DFT results

With r2SCAN+rVV10, we obtain for a 5-atom Co cluster on bare Si(100), with buckled dimers (p(2×2)) (remark: this method missed its lab check; reactions weren't searched for, so a lower one may exist) an energy of the surface-bond-breaking configuration relative to the lowest-energy intact configuration of -0.76 eV.
With r2SCAN+rVV10, we obtain for an adsorbed Ir cluster of 5 atoms on alpha-cristobalite SiO$_2$ (101) having 4.9 NH$_2$ sites per nm² (remark: the surface is metastable, as it has a lower form; this method missed its lab check; reactions weren't searched for, so a lower one may exist) an energy of the surface-bond-breaking configuration relative to the lowest-energy intact configuration of -0.93 eV.